First-principles data

With r2SCAN, we obtain for Ba<sub>3</sub>LaTi<sub>4</sub>O<sub>12</sub> (P6<sub>3</sub>/mmc) (remark: the magnetic order is undecided) a magnetization M of 0.05 Bohr magnetons per atom.

Calculations on HfTiNb<sub>2</sub>O<sub>6</sub>N<sub>2</sub> (P-1) with r2SCAN yield a magnetization M of 0.00 Bohr magnetons per atom.

With HSEsol, we obtain for InGaTeSe (P63mc) a magnetization M of 0.00 Bohr magnetons per atom.

With r2SCAN, we obtain for ReFe<sub>3</sub>Si<sub>4</sub> (P4/mmm) a magnetization M of 0.00 Bohr magnetons per atom.

Calculations on CoSi3 (Im-3) with r2SCAN yield a magnetization M of 0.09 Bohr magnetons per atom.

With r2SCAN, we obtain for ordered Hf<sub>1.5</sub>Zr<sub>0.5</sub>C (R-3m) a magnetization M of 0.00 Bohr magnetons per atom.

With HSE06, we obtain for boron nitride (Pm) a magnetization M of 0.00 Bohr magnetons per atom.

Calculations on K<sub>3</sub>WN<sub>3</sub> (C2/m) with r2SCAN yield a magnetization M of 0.00 Bohr magnetons per atom.

With r2SCAN, we obtain for WOI<sub>4</sub> (I4/m) a magnetization M of 0.00 Bohr magnetons per atom.

Calculations on GaSiCN (P3m1) with r2SCAN yield a magnetization M of 0.00 Bohr magnetons per atom.

With r2SCAN, we obtain for NbMo (Pm-3m) a magnetization M of 0.00 Bohr magnetons per atom.

Calculations on Cu2Ag6Zn3Si2 (P4/mmm) with r2SCAN yield a magnetization M of 0.00 Bohr magnetons per atom.

With r2SCAN+rVV10, we obtain for Cs2NdIO6 (Fm-3m) (remark: 4f moments left out) a magnetization M of 0.00 Bohr magnetons per atom.

Calculations on TiSn2O6 (P42/mnm) with r2SCAN yield a magnetization M of 0.00 Bohr magnetons per atom.

With r2SCAN, we obtain for Y<sub>5</sub>CN<sub>4</sub> (I4/mmm) a magnetization M of 0.00 Bohr magnetons per atom.

Calculations on HoMg<sub>2</sub>S<sub>3</sub> (P-3m1) with r2SCAN+rVV10 (remark: 4f moments left out) yield a magnetization M of 0.00 Bohr magnetons per atom.

Calculations on Cu<sub>2</sub>GeSb (P-6m2) with r2SCAN yield a magnetization M of 0.00 Bohr magnetons per atom.

Calculations on Ag<sub>3</sub>TeSe<sub>2</sub> (Imm2) with PBEsol yield a magnetization M of 0.00 Bohr magnetons per atom.

With r2SCAN+rVV10, we obtain for KNaCu<sub>6</sub>S<sub>4</sub> (R-3m) a magnetization M of 0.00 Bohr magnetons per atom.

Calculations on BaPbTiNbO<sub>6</sub> (F-43m) with r2SCAN yield a magnetization M of 0.00 Bohr magnetons per atom.

Calculations on MgTlSb (P4/nmm) with r2SCAN+rVV10 yield a magnetization M of 0.00 Bohr magnetons per atom.

With r2SCAN+rVV10, we obtain for Hg<sub>2</sub>GeTe<sub>4</sub> (Pc) a magnetization M of 0.00 Bohr magnetons per atom.

Calculations on Na<sub>2</sub>BiSbSe<sub>4</sub> (C2) with r2SCAN yield a magnetization M of 0.00 Bohr magnetons per atom.

Calculations on BaIrP (P2<sub>1</sub>3) with r2SCAN+rVV10 yield a magnetization M of 0.00 Bohr magnetons per atom.